Computed values

DFT-PBEsol run on HfCoGe (space group #62), (010) plane strained biaxially by +3% finished: density of states within about 0.4 eV of the Fermi energy = 0.716 states/eV per atom, strain energy = 20.42 meV per atom, mean biaxial stress (tension positive) = 7.161 GPa
HLE17 run on Zn2STe (space group #122) finished: calculated band gap = 2.32 eV; vs experimental value: ZnS0.5Te0.5 (alloy): band gap = 2.36 eV
DFT-r2SCAN run on ZnO (space group I4/m) finished: calculated band gap = 1.50 eV; vs experimental value: ZnO (phase not stated): band gap = 3.37 eV (intrinsic ZnO)
PET-OMat-S (machine-learned potential) run on Mg2Hf2Zr (space group #139) finished: lowest zone-center optical phonon frequency (negative if imaginary) = 68.53 cm^-1
DFT-HSE06 run on K2TeAt6 (space group #87) finished: a-axis lattice constant = 8.186 Å, length of lattice vector c = 12.54 Å, ρ_calc = 5.795 g/cm3, average distance from each atom to its closest neighbor = 3.213 Å
DFT-r2SCAN run on hemusite (Cu6SnMoS8) finished: E_form = -0.52 eV/atom
DFT-PBEsol run on RbKS5 (space group Cm) finished: d_avg (S site to first-shell neighbours) = 2.473 Å
DFT-HSE06 run on Na2HgMnCl6 (space group R3), spins alternating (10-11) planes finished: maximum atom-resolved spin moment = 4.567 Bohr magnetons
optB88-vdW run on TiPt2Al (space group P4/mmm), -3% biaxial strain in the (001) plane (remark: doubtful) finished: strain energy = 14.63 meV per atom
rev-vdW-DF2 run on Ga5Al3Se7S (space group #156) finished: harmonic average of the effective mass of holes over crystal directions = 0.343 mₑ
DFT-r2SCAN run on Hf3Co2V2Si5 (space group #25) finished: density of states within about 0.4 eV of the Fermi energy = 0.413 states/eV per atom, spin polarisation near the Fermi level = -10.08 %, maximum atom-resolved spin moment = 1.835 Bohr magnetons
DFT-HSE06 run on Al2SSe2 (space group Cc), -0.5% uniaxial strain along [001] finished: mean atomic volume = 24.4 Å³ per atom
PET-MAD-S 1.6 (machine-learned potential) run on Cs4Ag2PAs (space group Amm2), +0.8% biaxial strain in the (100) plane finished: strain energy = 0.489 meV per atom, mean biaxial stress (tension positive) = 0.262 GPa
HSE12s run on Au3CuS2 (space group #141) finished: calculated band gap = 1.10 eV
DFT-PBEsol run on Mg2BeCd3Se6 (space group #156) (remark: doubtful) finished: static relative permittivity = 9.8
SevenNet-l3i5 (machine-learned potential) run on Zr3Si5C8 (space group #156) finished: mean atomic volume = 12.9 Å³ per atom